When tetragonal Zr₅VFe₄ (P4/mmm) is calculated with DFT (r2SCAN), the shear modulus is 52.5 GPa, the Young's modulus is 136 GPa, the Poisson ratio is 0.30, the density is 7.19 g/cm³, the hydrostatic bulk modulus is 111 GPa and the universal anisotropy index is 0.76.